DFT results

r2SCAN with semicore states gives an O atom (bonded to 2 In and 2 Ga at 1.85 to 2.28 Å) in amorphous phase of In-Ga-Zn-O with 2:3:1 cation stoichiometry (defect-free, quenched sample 2) (remark: such values missed their lab check; a learned potential made the glass; the sign means little, as η is near 1) a quadrupole coupling C_Q of ¹⁷O of -2.31 MHz.

LAK on r2SCAN geometries gives an O atom (bonded to 2 In and 2 Zn; 2.82 Å from the defect) at an O vacancy (charge +2; the missing O was bonded to 2 In and 2 Zn; nearest metals Zn at 1.8 Å, Zn at 2.4 Å, In at 2.6 Å, Zn at 2.6 Å and In at 2.7 Å) in amorphous In-Zn oxide (In:Zn = 1:3) (remark: such values missed their lab check; a learned potential made the glass) a quadrupole coupling C_Q of ¹⁷O of 4.77 MHz.

r2SCAN with semicore states predicts that an O atom (bonded to 2 In, 1 Ga and 1 Zn at 1.87 to 2.35 Å) in amorphous InGaZnO4 (defect-free, quenched sample 7) (remark: such values missed their lab check; a learned potential made the glass) has a quadrupole coupling C_Q of ¹⁷O of -2.37 MHz.

HSE06 on r2SCAN geometries predicts that an O atom (bonded to 2 In and 2 Zn; 3.62 Å from the defect) at an O vacancy holding one H (charge -1; as H on metal; the missing O was bonded to 2 In and 2 Zn; nearest metals Zn at 1.5 Å, In at 2.1 Å, In at 2.2 Å, Zn at 2.4 Å and In at 3.4 Å) in amorphous phase of In-Ga-Zn-O with 2:1:1 cation stoichiometry (remark: such values missed their lab check; a learned potential made the glass; it may ionize in a larger cell; metals trap two of the electrons, and in HSE06 such forms are almost never as stable as charge +1) has a quadrupole coupling C_Q of ¹⁷O of 3.08 MHz.

r2SCAN gives an O atom (bonded to 1 Ga and 3 Zn; 3.81 Å from the defect) at interstitial H (charge -1; as H on metal; nearest metals Ga at 1.6 Å, Ga at 2.4 Å, Ga at 2.9 Å, Ga at 3.0 Å and Zn at 3.1 Å) in amorphous Ga-Zn oxide (Ga:Zn = 5:1) (remark: such values missed their lab check; a learned potential made the glass; usually not the lowest form at this charge) a quadrupole coupling C_Q of ¹⁷O of 2.90 MHz and a field-gradient asymmetry η of 0.61.

HSE06 on r2SCAN geometries predicts that an O atom (bonded to 2 In and 1 Ga; 2.53 Å from the defect) at an O vacancy holding one H (charge -1; as H on metal; the missing O was bonded to 3 In and 1 Ga; nearest metals In at 1.7 Å, Ga at 2.2 Å, In at 2.2 Å, Ga at 2.5 Å and Ga at 3.5 Å) in In-Ga-O in the amorphous phase (In:Ga at. ratio 2:1) (remark: such values missed their lab check; a learned potential made the glass; metals trap two of the electrons, and in HSE06 such forms are almost never as stable as charge +1) has a quadrupole coupling C_Q of ¹⁷O of 5.91 MHz.

r2SCAN predicts that an O atom (bonded to 4 In; 3.12 Å from the defect) at an O vacancy holding one H (charge -1; as H on metal; the missing O was bonded to 2 In and 1 Ga; nearest metals In at 1.7 Å, In at 1.8 Å, In at 2.1 Å, In at 3.0 Å and In at 3.6 Å) in amorphous phase of In-Ga-Zn-O with 4:1:1 cation stoichiometry (remark: such values missed their lab check; a learned potential made the glass; it may ionize in a larger cell; metals trap two of the electrons, and in HSE06 such forms are almost never as stable as charge +1) has a quadrupole coupling C_Q of ¹⁷O of -3.02 MHz and a field-gradient asymmetry η of 0.51.

HSE06 on r2SCAN geometries predicts that an O atom (bonded to 2 In and 2 Zn at 1.97 to 2.15 Å) in amorphous In-Ga-Zn oxide (In:Ga:Zn = 3:1:2) (defect-free, quenched sample 6) (remark: such values missed their lab check; a learned potential made the glass) has a quadrupole coupling C_Q of ¹⁷O of 1.33 MHz.

HSE06 on r2SCAN geometries gives an O atom (bonded to 1 In, 1 Ga and 1 Zn; 3.28 Å from the defect) at an O vacancy holding one H (charge -1; as H on metal; the missing O was bonded to 1 In, 2 Ga and 1 Zn; nearest metals Ga at 1.8 Å, In at 2.0 Å, In at 2.2 Å, Zn at 2.5 Å and In at 3.2 Å) in amorphous In-Ga-Zn oxide (In:Ga:Zn = 1:2:1) (remark: such values missed their lab check; a learned potential made the glass; the structure isn't a minimum in HSE06; metals trap two of the electrons, and in HSE06 such forms are almost never as stable as charge +1) a quadrupole coupling C_Q of ¹⁷O of 5.18 MHz.

HSE06 on r2SCAN geometries predicts that an O atom (bonded to 3 In and 1 Zn; 2.72 Å from the defect) at an O vacancy holding one H (charge -1; as H on metal; the missing O was bonded to 4 In; nearest metals In at 1.9 Å, In at 2.2 Å, In at 2.3 Å, In at 2.7 Å and Zn at 2.9 Å) in In-Zn-O in the amorphous phase (In:Zn at. ratio 1:2) (remark: such values missed their lab check; a learned potential made the glass; it may ionize in a larger cell; metals trap two of the electrons, and in HSE06 such forms are almost never as stable as charge +1; the sign means little, as η is near 1) has a quadrupole coupling C_Q of ¹⁷O of 3.06 MHz.

HSE06 on r2SCAN geometries predicts that an O atom (bonded to 1 Ga and 3 Zn at 1.86 to 2.14 Å) in Ga-Zn-O in the amorphous phase (Ga:Zn at. ratio 1:5) (defect-free, quenched sample 2) (remark: such values missed their lab check; a learned potential made the glass; the sign means little, as η is near 1) has a quadrupole coupling C_Q of ¹⁷O of 3.07 MHz.

HSE06 on r2SCAN geometries gives an O atom (bonded to 3 In and 1 Zn; 3.17 Å from the defect) at an O vacancy holding two H (charge +2; as one H on metal and a hydroxyl; the missing O was bonded to 3 In and 1 Zn; nearest metals In at 2.0 Å, In at 2.5 Å, In at 2.6 Å, Zn at 2.6 Å and In at 3.6 Å) in amorphous phase of In-Ga-Zn-O with 5:1:3 cation stoichiometry (remark: such values missed their lab check; a learned potential made the glass) a quadrupole coupling C_Q of ¹⁷O of 2.21 MHz.

HSE06 on r2SCAN geometries gives an O atom (bonded to 1 In, 1 Ga and 2 Zn; 2.87 Å from the defect) at interstitial H (charge -1; as H on metal; nearest metals Ga at 1.5 Å, Ga at 2.3 Å, Zn at 2.5 Å, Zn at 3.0 Å and Ga at 3.1 Å) in amorphous phase of In-Ga-Zn-O with 1:1:4 cation stoichiometry (remark: such values missed their lab check; a learned potential made the glass; usually not the lowest form at this charge; the sign means little, as η is near 1) a quadrupole coupling C_Q of ¹⁷O of -2.10 MHz.

r2SCAN with semicore states predicts that an O atom (bonded to 2 In and 2 Zn at 1.93 to 2.26 Å) in In-Zn-O in the amorphous phase (In:Zn at. ratio 1:1) (defect-free, quenched sample 2) (remark: such values missed their lab check; a learned potential made the glass) has a quadrupole coupling C_Q of ¹⁷O of 2.50 MHz.

LAK on r2SCAN geometries predicts that an O atom (bonded to 1 In and 3 Zn; 3.74 Å from the defect) at interstitial H (charge -1; as a hydroxyl; nearest metals In at 2.5 Å, Zn at 2.7 Å, In at 2.8 Å, In at 2.8 Å and In at 3.1 Å) in amorphous In-Ga-Zn oxide (In:Ga:Zn = 2:1:3) (remark: such values missed their lab check; a learned potential made the glass; it may ionize in a larger cell; metals trap two of the electrons, and in HSE06 such forms are almost never as stable as charge +1; includes a lasting rearrangement of the glass; the sign means little, as η is near 1) has a quadrupole coupling C_Q of ¹⁷O of 1.98 MHz.

LAK on r2SCAN geometries gives an O atom (bonded to 1 In, 2 Ga and 1 Zn; to 2 Ga and 1 Zn without the defect; 2.78 Å from the defect) at interstitial H (charge -1; as a hydroxyl; nearest metals Ga at 2.4 Å, Zn at 2.6 Å, In at 2.7 Å, Ga at 2.8 Å and In at 2.9 Å) in amorphous phase of In-Ga-Zn-O with 3:2:1 cation stoichiometry (remark: such values missed their lab check; a learned potential made the glass; it may ionize in a larger cell; metals trap two of the electrons, and in HSE06 such forms are almost never as stable as charge +1; the sign means little, as η is near 1) a quadrupole coupling C_Q of ¹⁷O of 2.75 MHz.

HSE06 on r2SCAN geometries gives an O atom (bonded to 1 In and 3 Zn; 3.95 Å from the defect) at interstitial H (charge +1; as a hydroxyl; nearest metals Zn at 2.2 Å, Zn at 2.5 Å, In at 2.6 Å, In at 2.7 Å and Ga at 2.9 Å) in amorphous phase of In-Ga-Zn-O with 5:1:6 cation stoichiometry (remark: such values missed their lab check; a learned potential made the glass) a quadrupole coupling C_Q of ¹⁷O of -2.57 MHz.

r2SCAN gives an O atom (bonded to 4 In; 3.09 Å from the defect) at an O vacancy (charge 0; the missing O was bonded to 3 In and 1 Zn; nearest metals In at 1.8 Å, Zn at 2.4 Å, In at 2.6 Å, In at 2.7 Å and In at 3.0 Å) in In-Zn-O in the amorphous phase (In:Zn at. ratio 5:1) (remark: such values missed their lab check; a learned potential made the glass; it may ionize in a larger cell) a quadrupole coupling C_Q of ¹⁷O of 2.53 MHz and a field-gradient asymmetry η of 0.44.

LAK on r2SCAN geometries gives an O atom (neighbours Ga at 1.89 Å (which has 4 O), In at 2.14 Å (5 O), In at 2.26 Å (5 O), Zn at 2.28 Å (4 O); 2.5 Å from the defect) at an O vacancy holding one H (charge +1; as H on metal; the missing O was bonded to 2 In, 1 Ga and 1 Zn; nearest metals In at 2.1 Å, Zn at 2.2 Å, In at 2.2 Å, Ga at 2.4 Å and In at 3.6 Å) in amorphous phase of In-Ga-Zn-O with 10:1:1 cation stoichiometry (remark: such values missed their lab check; a learned potential made the glass) a quadrupole coupling C_Q of ¹⁷O of -2.99 MHz and a field-gradient asymmetry η of 0.46.

HSE06 on r2SCAN geometries gives an O atom (bonded to 2 In and 1 Ga at 1.83 to 2.16 Å) in In-Ga-O in the amorphous phase (In:Ga at. ratio 1:1) (defect-free, quenched sample 2) (remark: such values missed their lab check; a learned potential made the glass) a quadrupole coupling C_Q of ¹⁷O of -2.77 MHz.

r2SCAN predicts that an O atom (bonded to 1 In and 2 Ga at 1.86 to 2.09 Å) in amorphous In-Ga-Zn oxide (In:Ga:Zn = 2:2:1) (defect-free, quenched sample 3) (remark: such values missed their lab check; a learned potential made the glass) has a quadrupole coupling C_Q of ¹⁷O of 2.91 MHz and a field-gradient asymmetry η of 0.63.

LAK on r2SCAN geometries gives an O atom (neighbours Ga at 1.85 Å (which has 4 O), Ga at 1.94 Å (4 O), Ga at 1.98 Å (4 O); 2.43 Å from the defect) at an O vacancy (charge +2; the missing O was bonded to 2 In and 1 Ga; nearest metals Ga at 2.0 Å, Ga at 2.4 Å, In at 2.4 Å, In at 3.0 Å and Ga at 3.0 Å) in amorphous phase of In-Ga-Zn-O with 1:3:2 cation stoichiometry (remark: such values missed their lab check; a learned potential made the glass; includes a lasting rearrangement of the glass) a quadrupole coupling C_Q of ¹⁷O of 4.74 MHz and a field-gradient asymmetry η of 0.17.

r2SCAN with semicore states gives an O atom (bonded to 3 In and 1 Ga at 1.85 to 2.32 Å) in In-Ga-O in the amorphous phase (In:Ga at. ratio 3:1) (defect-free, quenched sample 4) (remark: such values missed their lab check; a learned potential made the glass) a quadrupole coupling C_Q of ¹⁷O of -2.52 MHz.

r2SCAN gives an O atom (bonded to 1 Ga and 2 Zn; 2.75 Å from the defect) at an O vacancy holding two H (charge +2; as one H on metal and a hydroxyl; the missing O was bonded to 1 In and 3 Zn; nearest metals In at 2.0 Å, Zn at 2.1 Å, Zn at 2.3 Å, Zn at 2.8 Å and Zn at 3.1 Å) in amorphous In-Ga-Zn oxide (In:Ga:Zn = 3:1:1) (remark: such values missed their lab check; a learned potential made the glass) a quadrupole coupling C_Q of ¹⁷O of 4.35 MHz and a field-gradient asymmetry η of 0.70.

r2SCAN predicts that an O atom (bonded to 2 Ga and 1 Zn; 3.87 Å from the defect) at an O vacancy holding one H (charge -1; as H on metal; the missing O was bonded to 3 Ga; nearest metals Ga at 1.4 Å, Ga at 1.6 Å, Ga at 2.2 Å, Ga at 3.4 Å and Zn at 3.4 Å) in Ga-Zn-O in the amorphous phase (Ga:Zn at. ratio 2:1) (remark: such values missed their lab check; a learned potential made the glass; metals trap two of the electrons, and in HSE06 such forms are almost never as stable as charge +1) has a quadrupole coupling C_Q of ¹⁷O of 5.13 MHz and a field-gradient asymmetry η of 0.42.

LAK on r2SCAN geometries predicts that an O atom (bonded to 3 Ga; 2.90 Å from the defect) at an O vacancy holding one H (charge +1; as H on metal; the missing O was bonded to 3 Ga; nearest metals Ga at 1.9 Å, Ga at 2.2 Å, Ga at 2.3 Å, Ga at 3.3 Å and Ga at 3.7 Å) in amorphous Ga2O3 (remark: such values missed their lab check; a learned potential made the glass) has a quadrupole coupling C_Q of ¹⁷O of 4.71 MHz.

LAK on r2SCAN geometries predicts that an O atom (bonded to 1 In, 1 Ga and 1 Zn; 2.34 Å from the defect) at interstitial H (charge -1; as H on metal; nearest metals Ga at 1.6 Å, Zn at 1.9 Å, Zn at 2.3 Å, In at 3.0 Å and Zn at 3.2 Å) in amorphous phase of In-Ga-Zn-O with 1:1:2 cation stoichiometry (remark: such values missed their lab check; a learned potential made the glass; usually not the lowest form at this charge; includes a lasting rearrangement of the glass) has a quadrupole coupling C_Q of ¹⁷O of 6.01 MHz.

r2SCAN with semicore states predicts that an O atom (bonded to 1 Ga and 2 Zn at 1.81 to 1.92 Å) in Ga-Zn-O in the amorphous phase (Ga:Zn at. ratio 1:1) (defect-free, quenched sample 2) (remark: such values missed their lab check; a learned potential made the glass; the sign means little, as η is near 1) has a quadrupole coupling C_Q of ¹⁷O of 4.44 MHz.

HSE06 on r2SCAN geometries predicts that an O atom (bonded to 1 In and 2 Ga; 3.42 Å from the defect) at interstitial H (charge +1; as a hydroxyl; nearest metals Ga at 2.4 Å, In at 2.5 Å, Ga at 2.6 Å, In at 2.7 Å and Ga at 2.8 Å) in In-Ga-O in the amorphous phase (In:Ga at. ratio 1:2) (remark: such values missed their lab check; a learned potential made the glass) has a quadrupole coupling C_Q of ¹⁷O of 5.08 MHz.

HSE06 on r2SCAN geometries predicts that an O atom (bonded to 4 In; to 3 In without the defect; 3.08 Å from the defect) at interstitial H (charge -1; as a hydroxyl; nearest metals In at 2.3 Å, In at 2.6 Å, In at 2.7 Å, In at 2.8 Å and In at 3.0 Å) in amorphous In2O3 (remark: such values missed their lab check; a learned potential made the glass; it may ionize in a larger cell; metals trap two of the electrons, and in HSE06 such forms are almost never as stable as charge +1; includes a lasting rearrangement of the glass) has a quadrupole coupling C_Q of ¹⁷O of 3.93 MHz.

HSE06 on r2SCAN geometries gives an O atom (bonded to 1 Ga and 2 Zn; 3.68 Å from the defect) at an O vacancy (charge +2; the missing O was bonded to 2 In, 1 Ga and 1 Zn; nearest metals Ga at 2.1 Å, In at 2.4 Å, In at 2.5 Å, Zn at 2.7 Å and In at 3.0 Å) in amorphous phase of In-Ga-Zn-O with 4:2:3 cation stoichiometry (remark: such values missed their lab check; a learned potential made the glass) a quadrupole coupling C_Q of ¹⁷O of 4.97 MHz.

HSE06 on r2SCAN geometries predicts that an O atom (bonded to 1 In, 1 Ga and 1 Zn at 1.93 to 2.08 Å) in amorphous In-Ga-Zn oxide (In:Ga:Zn = 2:1:2) (defect-free, quenched sample 3) (remark: such values missed their lab check; a learned potential made the glass) has a quadrupole coupling C_Q of ¹⁷O of 3.69 MHz.